Computed values

Task: estimate the DFT-r2SCAN result for CeNiPb (space group Pnma).
Answer: density 9.90 g/cm³, cohesive energy 4.27 eV/atom and states at Fermi level 0.97 per eV per atom

Task: estimate the r2SCAN+rVV10 result for Rb<sub>2</sub>SnTe<sub>5</sub> (space group I4/mcm, No. 140).
Answer: density 5.24 g/cm³, energy above competing phases -24 meV/atom and cohesive energy 2.84 eV/atom
Measurements on Rb2SnTe5 (tetragonal) find a density of 5.31 g/cm³ (X-ray density).

Task: estimate the r2SCAN+rVV10 result for AlSbO<sub>4</sub> (space group Cmmm, No. 65).
Answer: density 5.80 g/cm³, energy above competing phases 7 meV/atom and cohesive energy 5.34 eV/atom

Task: estimate the DFT-r2SCAN result for SrCoRuO<sub>5</sub> (space group P2<sub>1</sub>/c, No. 14).
Answer: density 5.58 g/cm³, energy above competing phases 60 meV/atom and cohesive energy 5.10 eV/atom

Task: estimate the r2SCAN+rVV10 result for ordered Mg<sub>0.5</sub>Zn<sub>0.5</sub>Se (space group Pmn2<sub>1</sub>, No. 31).
Answer: density 4.25 g/cm³, energy above competing phases 25 meV/atom and cohesive energy 3.35 eV/atom

Q: What does r2SCAN+D4 give for Zn<sub>8</sub>WP<sub>8</sub>Se<sub>7</sub>S<sub>16</sub> (space group Cm, No. 8) (without spin polarization)?
A: The density is 3.92 g/cm³.

Q: What does DFT-r2SCAN give for Sc<sub>3</sub>Sb<sub>2</sub>Se (space group C2/m, No. 12)?
A: The density is 5.33 g/cm³, the energy above competing phases is 20 meV/atom, the cohesive energy is 4.63 eV/atom and the states at Fermi level is 0.36 per eV per atom.

Task: estimate the r2SCAN+rVV10 result for Cs<sub>2</sub>HgTe (space group Fm-3m, No. 225).
Answer: density 5.68 g/cm³, energy above competing phases 12 meV/atom and cohesive energy 2.14 eV/atom

Q: What does DFT-PBEsol give for AgCd<sub>2</sub>AlS<sub>4</sub> (space group I-42m, No. 121)?
A: The density is 4.47 g/cm³ and the energy above competing phases is 1 meV/atom.

Q: What does r2SCAN+U give for CaV3O7 (space group Pnma)?
A: The density is 3.53 g/cm³ and the energy above competing phases is -1 meV/atom.

Task: estimate the DFT-r2SCAN result for Co<sub>7</sub>Pt (space group P-6m2, No. 187).
Answer: density 11.10 g/cm³, energy above competing phases 43 meV/atom, cohesive energy 4.86 eV/atom and states at Fermi level 0.76 per eV per atom

Q: What does DFT-r2SCAN give for CoNiGa<sub>2</sub> (space group P4/mmm, No. 123)?
A: The density is 9.02 g/cm³, the energy above competing phases is 35 meV/atom, the cohesive energy is 4.04 eV/atom and the states at Fermi level is 0.35 per eV per atom.

Task: estimate the DFT-r2SCAN result for KAg23S8F8 (space group P1).
Answer: density 6.81 g/cm³, energy above competing phases 14 meV/atom and cohesive energy 3.07 eV/atom

Q: What does DFT-r2SCAN give for WB4 (space group P63/mmc)?
A: The density is 8.24 g/cm³, the energy above competing phases is 437 meV/atom, the cohesive energy is 6.36 eV/atom and the states at Fermi level is 0.39 per eV per atom.

Task: estimate the r2SCAN+D4 result for dehydroxylated pyrophyllite (Al2Si4O11) (space group P-1).
Answer: density 2.61 g/cm³ and energy above competing phases 52 meV/atom

Q: What does optB86b-vdW give for BiAl16Sb15O48 (space group R3)?
A: The density is 4.74 g/cm³ and the energy above competing phases is 16 meV/atom.

Task: estimate the DFT-r2SCAN result for Ti<sub>6</sub>TaRe<sub>2</sub> (space group C2/m, No. 12).
Answer: density 9.43 g/cm³, energy above competing phases 4 meV/atom, cohesive energy 5.88 eV/atom and states at Fermi level 1.14 per eV per atom

Q: What does r2SCAN+rVV10 give for Ta<sub>2</sub>VSe<sub>2</sub>S<sub>4</sub> (space group C2/m, No. 12)?
A: The density is 6.23 g/cm³, the energy above competing phases is 7 meV/atom, the cohesive energy is 5.48 eV/atom and the states at Fermi level is 0.14 per eV per atom.

Q: What does DFT-r2SCAN give for Li<sub>2</sub>CaGd<sub>3</sub>Ru<sub>2</sub>O<sub>12</sub> (space group P1, No. 1)?
A: The density is 6.67 g/cm³, the energy above competing phases is 8 meV/atom and the cohesive energy is 5.73 eV/atom.

Task: estimate the DFT-r2SCAN result for BaMg<sub>2</sub>Au<sub>3</sub> (space group Cmcm, No. 63).
Answer: density 8.94 g/cm³, energy above competing phases 23 meV/atom, cohesive energy 3.29 eV/atom and states at Fermi level 0.43 per eV per atom

Task: estimate the r2SCAN+D4 result for Ho<sub>2</sub>SiBr<sub>2</sub> (space group R-3m, No. 166).
Answer: density 6.06 g/cm³ and energy above competing phases -20 meV/atom

Task: estimate the r2SCAN+rVV10 result for Sc2NiAs (space group Amm2).
Answer: density 5.30 g/cm³, energy above competing phases 33 meV/atom, cohesive energy 5.10 eV/atom and states at Fermi level 0.44 per eV per atom

Task: estimate the r2SCAN+rVV10 result for C<sub>2</sub>H<sub>4</sub>O<sub>2</sub>N<sub>2</sub> (space group P2<sub>1</sub>/c, No. 14).
Answer: density 1.68 g/cm³, energy above competing phases 459 meV/atom and cohesive energy 4.23 eV/atom

Q: What does r2SCAN+rVV10 give for Ca<sub>2</sub>ZnAsN (space group P4/mmm, No. 123)?
A: The density is 4.26 g/cm³, the energy above competing phases is 80 meV/atom, the cohesive energy is 3.79 eV/atom and the states at Fermi level is 0.06 per eV per atom.

Q: What does r2SCAN+rVV10 give for Cu<sub>8</sub>Si (space group Cmcm, No. 63)?
A: The density is 8.71 g/cm³, the energy above competing phases is 8 meV/atom, the cohesive energy is 4.25 eV/atom and the states at Fermi level is 0.25 per eV per atom.

Task: estimate the DFT-r2SCAN result for Li<sub>6</sub>Si (space group R-3m, No. 166).
Answer: density 0.99 g/cm³, energy above competing phases 23 meV/atom, cohesive energy 2.17 eV/atom and states at Fermi level 0.26 per eV per atom

Task: estimate the r2SCAN+rVV10 result for TiNb<sub>2</sub>C (space group Cmmm, No. 65).
Answer: density 6.80 g/cm³, energy above competing phases 169 meV/atom, cohesive energy 6.91 eV/atom and states at Fermi level 0.59 per eV per atom

Q: What does r2SCAN+D4 give for SiSe (space group Cmc21)?
A: The density is 3.61 g/cm³ and the energy above competing phases is 48 meV/atom.

Task: estimate the DFT-r2SCAN result for Hf<sub>15</sub>TcO<sub>32</sub> (space group P1, No. 1).
Answer: density 9.87 g/cm³, energy above competing phases 17 meV/atom and cohesive energy 7.66 eV/atom

Task: estimate the PBE0 result for Sr<sub>24</sub>Ca<sub>7</sub>SnO<sub>32</sub> (space group R3m, No. 160).
Answer: density 4.74 g/cm³ and energy above competing phases 47 meV/atom

Task: estimate the DFT-r2SCAN result for InAsO<sub>4</sub> (space group Pbcn, No. 60).
Answer: density 6.37 g/cm³ and cohesive energy 4.37 eV/atom

Task: estimate the DFT-PBEsol result for Th<sub>2</sub>Tl (space group I4/mcm, No. 140).
Answer: density 12.39 g/cm³, energy above competing phases 30 meV/atom and states at Fermi level 0.91 per eV per atom